Relaxed structures from a DFT study of cyclo[CH2CH2CHCHCH2CHCHCH] adsorbed on Rh(100)

They can include metastable forms and reference structures, such as a clean host or a free molecule. Learned potentials proposed many of the starting structures, and made any amorphous part.

A slab (C8H11Rh80), relaxed in rev-vdW-DF2 with the first 48 atoms held:
99
Lattice="10.7803 0 0 0 10.7803 0 0 0 25" pbc="T T F"
Rh 0 0 6
Rh 2.695 0 6
Rh 5.39 0 6
Rh 8.085 0 6
Rh 0 2.695 6
Rh 2.695 2.695 6
Rh 5.39 2.695 6
Rh 8.085 2.695 6
Rh 0 5.39 6
Rh 2.695 5.39 6
Rh 5.39 5.39 6
Rh 8.085 5.39 6
Rh 0 8.085 6
Rh 2.695 8.085 6
Rh 5.39 8.085 6
Rh 8.085 8.085 6
Rh 1.347 1.347 7.906
Rh 4.043 1.347 7.906
Rh 6.738 1.347 7.906
Rh 9.433 1.347 7.906
Rh 1.347 4.043 7.906
Rh 4.043 4.043 7.906
Rh 6.738 4.043 7.906
Rh 9.433 4.043 7.906
Rh 1.347 6.738 7.906
Rh 4.043 6.738 7.906
Rh 6.738 6.738 7.906
Rh 9.433 6.738 7.906
Rh 1.347 9.433 7.906
Rh 4.043 9.433 7.906
Rh 6.738 9.433 7.906
Rh 9.433 9.433 7.906
Rh 0 0 9.811
Rh 2.695 0 9.811
Rh 5.39 0 9.811
Rh 8.085 0 9.811
Rh 0 2.695 9.811
Rh 2.695 2.695 9.811
Rh 5.39 2.695 9.811
Rh 8.085 2.695 9.811
Rh 0 5.39 9.811
Rh 2.695 5.39 9.811
Rh 5.39 5.39 9.811
Rh 8.085 5.39 9.811
Rh 0 8.085 9.811
Rh 2.695 8.085 9.811
Rh 5.39 8.085 9.811
Rh 8.085 8.085 9.811
Rh 4.041 1.349 11.72
Rh 6.736 1.347 11.727
Rh 9.432 1.35 11.732
Rh 1.345 1.35 11.73
Rh 1.339 4.047 11.742
Rh 4.038 4.037 11.722
Rh 6.737 4.037 11.732
Rh 4.04 6.738 11.72
Rh 6.731 6.74 11.733
Rh 1.339 9.429 11.738
Rh 4.044 9.438 11.723
Rh 6.745 9.434 11.741
Rh 9.438 4.057 11.756
Rh 1.345 6.736 11.752
Rh 9.445 6.744 11.753
Rh 9.437 9.421 11.759
Rh 0.003 0.023 13.547
Rh 2.708 5.379 13.542
Rh 5.371 5.376 13.534
Rh 2.717 8.096 13.531
Rh 5.373 8.092 13.547
Rh 2.699 0.003 13.551
Rh 5.387 0.006 13.554
Rh 8.077 0.013 13.558
Rh 0.001 2.691 13.556
Rh 2.694 2.692 13.555
Rh 5.388 2.691 13.552
Rh 8.081 2.683 13.554
Rh 8.071 5.413 13.581
Rh 8.065 8.068 13.618
Rh 10.758 5.394 13.659
Rh 0.009 8.123 13.671
C 7.971 6.01 15.611
C 7.706 7.457 15.636
H 6.607 7.628 15.632
H 1.552 6.812 15.672
C 0.459 6.937 15.693
H 7.056 5.422 15.823
C 10.561 5.665 15.777
C 0.081 8.319 15.8
H 0.977 8.946 15.922
H 9.508 9.938 15.885
H 0.476 4.876 16.101
C 9.171 5.421 16.334
H 9.033 4.33 16.367
C 9.694 9.011 16.468
C 8.355 8.316 16.712
H 7.64 9.112 16.977
H 9.157 5.761 17.395
H 10.063 9.368 17.45
H 8.45 7.684 17.616

A slab (C8H11Rh80), relaxed in rev-vdW-DF2 with the first 48 atoms held:
99
Lattice="10.7803 0 0 0 10.7803 0 0 0 25" pbc="T T F"
Rh 0 0 6
Rh 2.695 0 6
Rh 5.39 0 6
Rh 8.085 0 6
Rh 0 2.695 6
Rh 2.695 2.695 6
Rh 5.39 2.695 6
Rh 8.085 2.695 6
Rh 0 5.39 6
Rh 2.695 5.39 6
Rh 5.39 5.39 6
Rh 8.085 5.39 6
Rh 0 8.085 6
Rh 2.695 8.085 6
Rh 5.39 8.085 6
Rh 8.085 8.085 6
Rh 1.347 1.347 7.906
Rh 4.043 1.347 7.906
Rh 6.738 1.347 7.906
Rh 9.433 1.347 7.906
Rh 1.347 4.043 7.906
Rh 4.043 4.043 7.906
Rh 6.738 4.043 7.906
Rh 9.433 4.043 7.906
Rh 1.347 6.738 7.906
Rh 4.043 6.738 7.906
Rh 6.738 6.738 7.906
Rh 9.433 6.738 7.906
Rh 1.347 9.433 7.906
Rh 4.043 9.433 7.906
Rh 6.738 9.433 7.906
Rh 9.433 9.433 7.906
Rh 0 0 9.811
Rh 2.695 0 9.811
Rh 5.39 0 9.811
Rh 8.085 0 9.811
Rh 0 2.695 9.811
Rh 2.695 2.695 9.811
Rh 5.39 2.695 9.811
Rh 8.085 2.695 9.811
Rh 0 5.39 9.811
Rh 2.695 5.39 9.811
Rh 5.39 5.39 9.811
Rh 8.085 5.39 9.811
Rh 0 8.085 9.811
Rh 2.695 8.085 9.811
Rh 5.39 8.085 9.811
Rh 8.085 8.085 9.811
Rh 9.431 1.348 11.728
Rh 1.348 1.354 11.736
Rh 4.041 1.352 11.75
Rh 6.737 1.358 11.735
Rh 9.431 4.043 11.731
Rh 1.35 6.729 11.739
Rh 4.041 6.733 11.75
Rh 6.739 6.73 11.733
Rh 9.432 6.737 11.728
Rh 1.339 9.431 11.719
Rh 4.042 9.433 11.712
Rh 6.745 9.435 11.717
Rh 9.433 9.433 11.719
Rh 1.367 4.043 11.76
Rh 4.045 4.043 11.771
Rh 6.715 4.043 11.755
Rh 8.089 2.687 13.547
Rh 8.088 5.4 13.547
Rh 2.683 8.109 13.531
Rh 5.403 8.11 13.527
Rh 2.681 10.755 13.53
Rh 5.401 10.757 13.529
Rh 2.685 2.689 13.642
Rh 10.766 2.685 13.577
Rh 5.417 5.399 13.65
Rh 10.764 5.398 13.577
Rh 8.091 8.09 13.551
Rh 10.775 8.089 13.552
Rh 8.091 10.776 13.552
Rh 10.775 10.776 13.551
Rh 5.421 2.693 13.666
Rh 2.68 5.388 13.658
H 10.597 4.041 14.698
H 4.2 1.053 15.625
C 4.174 2.152 15.644
C 4.06 5.927 15.644
H 4.032 7.026 15.621
C 2.838 2.684 15.755
C 5.465 2.753 15.796
C 2.764 5.325 15.783
C 5.391 5.397 15.771
H 2.119 1.894 16.016
H 6.23 2.007 16.05
H 2.001 6.07 16.05
H 6.11 6.189 16.022
C 2.475 3.989 16.442
C 5.779 4.09 16.439
H 6.875 4.122 16.543
H 1.385 3.957 16.592
H 2.924 3.992 17.458
H 5.378 4.088 17.476

A slab (C8H11Rh80), relaxed in rev-vdW-DF2 with the first 48 atoms held:
99
Lattice="10.7803 0 0 0 10.7803 0 0 0 25" pbc="T T F"
Rh 0 0 6
Rh 2.695 0 6
Rh 5.39 0 6
Rh 8.085 0 6
Rh 0 2.695 6
Rh 2.695 2.695 6
Rh 5.39 2.695 6
Rh 8.085 2.695 6
Rh 0 5.39 6
Rh 2.695 5.39 6
Rh 5.39 5.39 6
Rh 8.085 5.39 6
Rh 0 8.085 6
Rh 2.695 8.085 6
Rh 5.39 8.085 6
Rh 8.085 8.085 6
Rh 1.347 1.347 7.906
Rh 4.043 1.347 7.906
Rh 6.738 1.347 7.906
Rh 9.433 1.347 7.906
Rh 1.347 4.043 7.906
Rh 4.043 4.043 7.906
Rh 6.738 4.043 7.906
Rh 9.433 4.043 7.906
Rh 1.347 6.738 7.906
Rh 4.043 6.738 7.906
Rh 6.738 6.738 7.906
Rh 9.433 6.738 7.906
Rh 1.347 9.433 7.906
Rh 4.043 9.433 7.906
Rh 6.738 9.433 7.906
Rh 9.433 9.433 7.906
Rh 0 0 9.811
Rh 2.695 0 9.811
Rh 5.39 0 9.811
Rh 8.085 0 9.811
Rh 0 2.695 9.811
Rh 2.695 2.695 9.811
Rh 5.39 2.695 9.811
Rh 8.085 2.695 9.811
Rh 0 5.39 9.811
Rh 2.695 5.39 9.811
Rh 5.39 5.39 9.811
Rh 8.085 5.39 9.811
Rh 0 8.085 9.811
Rh 2.695 8.085 9.811
Rh 5.39 8.085 9.811
Rh 8.085 8.085 9.811
Rh 1.363 1.341 11.749
Rh 6.735 1.348 11.72
Rh 9.429 1.345 11.732
Rh 4.038 4.045 11.736
Rh 9.441 4.044 11.74
Rh 6.743 4.05 11.718
Rh 1.349 6.738 11.732
Rh 4.041 6.74 11.73
Rh 6.738 6.741 11.721
Rh 9.433 6.737 11.727
Rh 4.029 9.438 11.743
Rh 6.731 9.432 11.727
Rh 9.434 9.429 11.736
Rh 4.042 1.349 11.752
Rh 1.354 4.031 11.758
Rh 1.349 9.443 11.753
Rh 5.417 2.72 13.53
Rh 8.073 2.702 13.54
Rh 5.395 5.397 13.55
Rh 5.409 10.77 13.544
Rh 8.072 10.773 13.54
Rh 10.77 0.017 13.602
Rh 2.712 2.702 13.645
Rh 10.777 2.667 13.587
Rh -0.001 5.404 13.558
Rh 2.7 5.396 13.557
Rh 8.085 5.394 13.554
Rh 2.692 8.066 13.552
Rh 5.391 8.08 13.554
Rh 8.084 8.082 13.554
Rh 10.774 8.073 13.557
Rh 2.671 10.752 13.694
H 4.397 0.74 15.617
C 3.32 0.99 15.617
C 10.575 2.122 15.634
C 10.721 0.668 15.652
C 3.051 2.422 15.718
H 9.499 2.394 15.67
H 9.743 0.182 15.829
H 4.004 2.97 15.816
C 2.453 10.663 15.838
H 0.452 4.116 15.976
H 2.98 9.743 16.121
C 1.042 10.702 16.396
C 0.577 3.127 16.459
H 0.714 9.653 16.467
C 2.065 2.926 16.771
H 2.437 3.904 17.117
H 1.087 0.294 17.443
H 0.05 3.224 17.431
H 2.16 2.249 17.64

A slab (C8H11Rh80), relaxed in rev-vdW-DF2 with the first 48 atoms held:
99
Lattice="10.7803 0 0 0 10.7803 0 0 0 25" pbc="T T F"
Rh 0 0 6
Rh 2.695 0 6
Rh 5.39 0 6
Rh 8.085 0 6
Rh 0 2.695 6
Rh 2.695 2.695 6
Rh 5.39 2.695 6
Rh 8.085 2.695 6
Rh 0 5.39 6
Rh 2.695 5.39 6
Rh 5.39 5.39 6
Rh 8.085 5.39 6
Rh 0 8.085 6
Rh 2.695 8.085 6
Rh 5.39 8.085 6
Rh 8.085 8.085 6
Rh 1.347 1.347 7.906
Rh 4.043 1.347 7.906
Rh 6.738 1.347 7.906
Rh 9.433 1.347 7.906
Rh 1.347 4.043 7.906
Rh 4.043 4.043 7.906
Rh 6.738 4.043 7.906
Rh 9.433 4.043 7.906
Rh 1.347 6.738 7.906
Rh 4.043 6.738 7.906
Rh 6.738 6.738 7.906
Rh 9.433 6.738 7.906
Rh 1.347 9.433 7.906
Rh 4.043 9.433 7.906
Rh 6.738 9.433 7.906
Rh 9.433 9.433 7.906
Rh 0 0 9.811
Rh 2.695 0 9.811
Rh 5.39 0 9.811
Rh 8.085 0 9.811
Rh 0 2.695 9.811
Rh 2.695 2.695 9.811
Rh 5.39 2.695 9.811
Rh 8.085 2.695 9.811
Rh 0 5.39 9.811
Rh 2.695 5.39 9.811
Rh 5.39 5.39 9.811
Rh 8.085 5.39 9.811
Rh 0 8.085 9.811
Rh 2.695 8.085 9.811
Rh 5.39 8.085 9.811
Rh 8.085 8.085 9.811
Rh 4.042 1.345 11.72
Rh 6.739 1.341 11.727
Rh 9.43 1.348 11.721
Rh 1.34 1.353 11.718
Rh 4.045 4.039 11.733
Rh 6.741 4.044 11.736
Rh 9.433 4.043 11.728
Rh 1.346 4.051 11.74
Rh 9.433 6.739 11.732
Rh 4.049 6.754 11.749
Rh 1.345 9.428 11.736
Rh 6.733 9.42 11.743
Rh 9.43 9.431 11.73
Rh 1.359 6.744 11.758
Rh 6.727 6.74 11.754
Rh 4.041 9.432 11.753
Rh 2.671 0.027 13.53
Rh 5.401 0.019 13.543
Rh 10.774 0.005 13.55
Rh 2.688 2.683 13.54
Rh 5.398 2.682 13.54
Rh 8.09 0.001 13.554
Rh 8.088 2.694 13.554
Rh 10.776 2.695 13.554
Rh 2.724 5.386 13.587
Rh 5.373 5.38 13.601
Rh 8.097 5.384 13.557
Rh 10.767 5.389 13.558
Rh 2.687 8.102 13.646
Rh 8.104 8.083 13.552
Rh 10.774 8.09 13.557
Rh 5.418 8.062 13.693
C 3.269 5.18 15.634
C 4.39 8.708 15.617
H 4.636 9.786 15.615
H 3.001 4.102 15.67
C 4.723 5.331 15.652
C 2.959 8.435 15.721
H 5.212 4.354 15.83
C 5.5 7.845 15.837
H 2.408 9.387 15.819
H 1.273 5.832 15.973
H 6.418 8.376 16.121
C 5.466 6.434 16.395
C 2.261 5.959 16.458
H 6.516 6.109 16.466
C 2.46 7.446 16.772
H 1.483 7.815 17.123
H 2.163 5.43 17.429
H 5.094 6.478 17.443
H 3.14 7.54 17.639

A slab (C8H11Rh80), relaxed in rev-vdW-DF2 with the first 48 atoms held:
99
Lattice="10.7803 0 0 0 10.7803 0 0 0 25" pbc="T T F"
Rh 0 0 6
Rh 2.695 0 6
Rh 5.39 0 6
Rh 8.085 0 6
Rh 0 2.695 6
Rh 2.695 2.695 6
Rh 5.39 2.695 6
Rh 8.085 2.695 6
Rh 0 5.39 6
Rh 2.695 5.39 6
Rh 5.39 5.39 6
Rh 8.085 5.39 6
Rh 0 8.085 6
Rh 2.695 8.085 6
Rh 5.39 8.085 6
Rh 8.085 8.085 6
Rh 1.347 1.347 7.906
Rh 4.043 1.347 7.906
Rh 6.738 1.347 7.906
Rh 9.433 1.347 7.906
Rh 1.347 4.043 7.906
Rh 4.043 4.043 7.906
Rh 6.738 4.043 7.906
Rh 9.433 4.043 7.906
Rh 1.347 6.738 7.906
Rh 4.043 6.738 7.906
Rh 6.738 6.738 7.906
Rh 9.433 6.738 7.906
Rh 1.347 9.433 7.906
Rh 4.043 9.433 7.906
Rh 6.738 9.433 7.906
Rh 9.433 9.433 7.906
Rh 0 0 9.811
Rh 2.695 0 9.811
Rh 5.39 0 9.811
Rh 8.085 0 9.811
Rh 0 2.695 9.811
Rh 2.695 2.695 9.811
Rh 5.39 2.695 9.811
Rh 8.085 2.695 9.811
Rh 0 5.39 9.811
Rh 2.695 5.39 9.811
Rh 5.39 5.39 9.811
Rh 8.085 5.39 9.811
Rh 0 8.085 9.811
Rh 2.695 8.085 9.811
Rh 5.39 8.085 9.811
Rh 8.085 8.085 9.811
Rh 1.349 1.344 11.713
Rh 9.433 1.347 11.717
Rh 4.05 1.354 11.727
Rh 6.732 1.36 11.729
Rh 1.343 4.041 11.72
Rh 6.735 4.057 11.746
Rh 9.415 4.057 11.739
Rh 1.355 6.727 11.725
Rh 4.052 6.728 11.744
Rh 9.428 6.733 11.727
Rh 1.352 9.434 11.713
Rh 4.057 9.423 11.732
Rh 6.741 9.431 11.729
Rh 9.43 9.425 11.718
Rh 4.055 4.059 11.757
Rh 6.726 6.718 11.776
Rh 5.391 0.012 13.544
Rh 8.093 0 13.543
Rh 0.005 2.691 13.542
Rh 2.671 2.668 13.529
Rh 8.112 2.667 13.534
Rh 10.773 5.388 13.544
Rh 0.021 8.088 13.54
Rh 2.667 8.101 13.546
Rh 0.002 10.779 13.547
Rh 2.69 10.777 13.549
Rh 5.413 2.662 13.6
Rh 2.65 5.4 13.553
Rh 5.342 8.145 13.6
Rh 8.149 8.117 13.556
Rh 8.095 5.331 13.697
Rh 5.311 5.463 13.927
H 6.092 8.089 15.207
H 5.222 2.882 15.433
C 7.467 6.501 15.437
C 6.035 6.91 15.381
C 5.498 4.007 15.509
H 3.367 4.181 15.526
C 4.288 4.774 15.698
H 8.211 7.291 15.689
C 7.83 5.162 15.801
H 8.823 5.027 16.247
H 7.306 3.152 16.255
C 6.811 4.139 16.282
H 3.187 6.451 16.378
C 4.087 5.893 16.684
C 5.29 6.825 16.737
H 4.967 7.833 17.04
H 6.592 4.336 17.353
H 6.009 6.488 17.501
H 3.868 5.472 17.685
